1. VMoRu in P4/nmm, (100)-oriented surface, film thickness 7.5 Å: HSEsol theoretical bandgap energy 0.00 eV
2. HfZr2TiS8 in Pm, nanosheet, 2 monolayers: HISS electron affinity χ 5.34 eV
3. Pd12Zn3Bi in P4/mmm, neutral Zn vacancy (site 1 of 2), calculated in a cell of 32 atoms: r2SCAN+SOC density of electronic states g(E) within roughly 0.4 eV on either side of the Fermi level 0.747 states/eV per atom
4. Mg2Sc3Ni2, (110) film, about 11 Å thick (on the ordered crystal's own axes), with Cd for the outermost Mg: HSEsol (remark: doubtful) WF 3.84 eV
5. Pt5Zn in P4/mmm: r2SCAN+SOC density of electronic states g(E) within roughly 0.2 eV on either side of the Fermi level 1.095 states/eV per atom
6. TaMoS3Te in P2/m, In substituting for Mo, 1 in 4: PET-MAD-S 1.6 (machine-learned potential) (remark: doubtful: it includes the strain energy of another functional's geometry) substitution energy 2.89 eV
7. NaAl23N24 in R3: DFT-PBEsol theoretical widest band gap in the vicinity of the Fermi level 3.432 eV, theoretical energy gap between occupied and unoccupied states 0.000 eV
8. CsKZnSn in Amm2, neutral Cs antisite on the K site, calculated in a cell of 32 atoms: DD-PBE0 theoretical widest band gap in the vicinity of the Fermi level 0.874 eV, theoretical energy gap between occupied and unoccupied states 0.874 eV
9. KNbO3 in Amm2, Na substituting for K, 1 in 6: DFT-r2SCAN theoretical widest band gap in the vicinity of the Fermi level 2.507 eV, theoretical energy gap between occupied and unoccupied states 2.507 eV
10. WTiMo2S8 in Pmm2, neutral Mo vacancy (site 1 of 2), 24-site supercell, all Δμ = 0 relative to the elemental phases: r2SCAN+D3(BJ) E_form 6.93 eV
11. K2LiScCl6 in I4/m, Ba substituting for K, 1 in 10: DFT-HSE06 (remark: doubtful: the run may have ended in a false, metastable or unconverged electronic or spin state) substitution energy -0.15 eV
12. Ti3Mo2Pt in P4/mmm, neutral interstitial H, 24-site supercell, all Δμ = 0 relative to the elemental phases: r2SCAN+D3(BJ)-ATM E_form -0.39 eV
13. nickel monoaluminide (NiAl) in P3m1: DFT-r2SCAN density of electronic states g(E) within roughly 0.2 eV on either side of the Fermi level 0.550 states/eV per atom
14. Ag8Zn2Ga in C2/m, (110)-oriented surface, film thickness 7.8 Å: HSEsol (remark: doubtful: it includes the strain energy of another functional's geometry) surface energy σ 1.15 J m-2
15. chalcopyrite zinc germanium arsenide, substitutional Ni impurity at the Zn site, 6.25% Ni doping: DFT-r2SCAN unit cell dimension a 5.667 Å, lattice parameter c 11.16 Å, ⟨d⟩ from the doped site to its 4 NNs 2.321 Å, relative change in mean atomic volume -0.553 %
16. ordered Mg0.2Cd0.8O in I4/mmm, (110)-oriented surface, film thickness 6.9 Å: DFT-HSE06 electron affinity χ 3.94 eV
17. K2FeC4O4 in Fddd, substitutional Re impurity at the Fe site, substituted fraction x = 1/4: DFT-HSE06 (remark: doubtful: it includes the strain energy of another functional's geometry) substitution energy 0.50 eV
18. TiCu3Zn4 in P4/mmm, substitutional Fe impurity at the Cu site (site 3 of 3), substituted fraction x = 1/12: BEEF-vdW density of electronic states g(E) within roughly 0.4 eV on either side of the Fermi level 0.564 states/eV per atom, near-EF spin polarization -9.61 %, net spin magnetization integrated over the cell 3.831 μ_B, largest on-site spin moment 2.501 μ_B
19. MgLaNi2Si2 in P-3m1: SevenNet-l3i5 (machine-learned potential) V/N 16.8 Å³ per atom
20. ScPd7Ga2 in I4/mmm: PET-OMAD-S (machine-learned potential) compression modulus 148 GPa
21. Rh3Zn in I4/mmm, substitutional Hg impurity at the Zn site, substituted fraction x = 1/8: DFT-r2SCAN substitution energy 1.54 eV
22. RbY2TlS4 in P-6m2: DFT-r2SCAN theoretical minimum direct band gap 3.187 eV
23. CuHgF5 in P-1, substitutional Cd impurity at the Hg site, substituted fraction x = 1/4: DFT-PBEsol unit cell dimension a 3.784 Å, lattice parameter b 5.328 Å, lattice parameter c 5.467 Å, ⟨d⟩ from the doped site to its 6 NNs 2.230 Å, relative change in mean atomic volume -0.897 %
24. Ce2Pt2In in P4/mbm: DFT-r2SCAN formation energy per atom -1.10 eV/atom
25. LaCo2 in P6/mmm, (11-20)-oriented surface, film thickness 9.7 Å: AM05 density of electronic states g(E) within roughly 0.2 eV on either side of the Fermi level 1.360 states/eV per atom, near-EF spin polarization -49.91 %, largest on-site spin moment 1.109 μ_B
26. MgHfSn2 in R-3m, (11-20) surface, 8.3 Å film: AM05 WF 3.52 eV
27. BaCaSr2Zn2Bi4 in Cm: DFT-r2SCAN formation energy per atom -0.84 eV/atom
28. BeCuAgCl4 in I-4: DFT-r2SCAN (remark: doubtful) direction-averaged hole mass mh (harmonic mean) 3.169 m0
29. ScHfAg, film, in (001) orientation,, ~12 Å thick ({001} of the parent tetragonal lattice): DFT (LDA) theoretical bandgap energy 0.00 eV
30. Ba2IrO6 in Fm-3m, (111)-oriented surface, film thickness 14.0 Å: mBEEF theoretical bandgap energy 0.00 eV
31. CuRu4Ni3 in P2/m: DFT-r2SCAN unit cell dimension a 4.513 Å, lattice parameter b 2.600 Å, lattice parameter c 8.508 Å, ρ 10.85 g/cm^3, average nearest-neighbor distance 2.542 Å, average bond length from Cu to its 12 closest atoms 2.585 Å
32. Zn3Ga2Se6 in R3, substitutional S impurity at the Se site (site 1 of 4), substituted fraction x = 1/18: DFT-r2SCAN unit cell dimension a 6.844 Å, lattice parameter c 19.30 Å, ⟨d⟩ from the doped site to its 4 NNs 2.374 Å, relative change in mean atomic volume -1.004 %